Computed values

| formula | method | remark | result |
|---|---|---|---|
| NbFeSb (110) on CuInSe2 (101), lattice match 2 | r2SCAN+rVV10 | - | work of separation 1.64 J/m²; shortest distance across 2.32 Å; interface dipole -0.849 eV |
| Fm-3m Ni(111) on Pnma ThS2(001) | r2SCAN+rVV10 | this method failed a lab check: work of separation | work of separation 1.97 J/m² |
| Al (100) on SrPd2 (100), lattice match 2 | r2SCAN+rVV10 | - | work of separation 3.24 J/m²; shortest distance across 2.52 Å; contact potential 0.456 eV |
| HfW2 (100) on Nb3Au (100) | r2SCAN+rVV10 | - | work of separation 6.61 J/m²; shortest distance across 2.76 Å; contact potential 0.351 eV |
| Pnma PdSi(011) on Cmcm LaRh(010) | r2SCAN+rVV10 | - | work of separation 2.60 J/m²; shortest distance across 2.26 Å; contact potential 2.06 eV |
| NdTe (100) on hexagonal MoTe2 (0001) | r2SCAN+rVV10 | this method failed a lab check: work of separation | work of separation 0.445 J/m² |
| Pm-3m TmTl(110) on P21/m HfS3(001) | r2SCAN+rVV10 | this method failed a lab check: work of separation | work of separation 1.84 J/m² |
| V (110) on Y2BiO2 (103) | r2SCAN+rVV10 | - | work of separation 2.45 J/m²; shortest distance across 1.88 Å; contact potential 1.27 eV |
| hexagonal NbN (10-10) on Cu3Ge (021), lattice match 2 | r2SCAN+rVV10 | - | work of separation 1.61 J/m²; shortest distance across 1.95 Å; contact potential 0.815 eV |
| YZn (100) on Ag2ZnSiO4 (010) | r2SCAN+rVV10 | this method failed a lab check: work of separation | work of separation 3.89 J/m² |
| AuSn4 (001) on As2Se3 (010) | r2SCAN+rVV10 | this method failed a lab check: work of separation | work of separation 0.380 J/m² |
| Nb3B4 (001) on Ba3SiO5 (001) | r2SCAN+rVV10 | this method failed a lab check: work of separation | work of separation 1.39 J/m² |
| Mg (10-10) on TaAs2 (20-1) | r2SCAN+rVV10 | - | work of separation 1.91 J/m²; shortest distance across 2.52 Å; contact potential -1.55 eV |
| P-3m1 MgAl2C2(0001) on P63/mmc MoSe2(0001) | r2SCAN+rVV10 | - | work of separation 0.710 J/m²; shortest distance across 2.69 Å; interface dipole -0.410 eV |
| Pbca PdS2(001) on Pa-3 RuS2(100) | r2SCAN+rVV10 | - | work of separation 1.37 J/m²; shortest distance across 2.42 Å; interface dipole 0.299 eV |
| MgAl2O4 (111) on Ta3N5 (110) | r2SCAN+rVV10 | - | work of separation 2.22 J/m²; shortest distance across 1.85 Å; interface dipole -2.67 eV |